formula	symmetry	theory	result
RbAgIrF6	C2	DFT-HSE06	calculated minimum direct band gap 2.15 eV
C10H8Cl2CuN2	P-1	r2SCAN+rVV10	electric field gradient V_zz at Cu -9.80 ×10²¹ V/m²; η of the EFG at Cu 0.05; abs(C_Q) for Cu 52.1 MHz; highest pure quadrupole resonance frequency of copper 26.1 MHz
CePtSi	I4_1md	DFT-r2SCAN	ρλ figure of merit along the worst transport axis 45.2 ×10⁻¹⁶ Ω m²
Cr4RhIr7	P-1	DFT-r2SCAN	avg. Bader vol. (Cr) 9.6 Å^3; avg. Bader vol. (Rh) 13.4 Å^3; avg. Bader vol. (Ir) 16.2 Å^3
Na2MoF8	P1	DFT-HSE06	calculated energy band gap 4.43 eV
Y2Pt3AuAl4	P-4m2	DFT-r2SCAN	DOS at the Fermi level (SOC included) 0.56 per eV per atom
MnPt2Zn2	Cmmm	DFT-r2SCAN	PDOS(E_F) of manganese 3d orbitals per eV per atom of Mn 0.31; PDOS(E_F) of platinum 5d orbitals per eV per atom of Pt 0.18; PDOS(E_F) of zinc 3d orbitals per eV per atom of Zn 0.006
Ba3AsN	C2/m	DFT-HSE06	calculated energy band gap 1.58 eV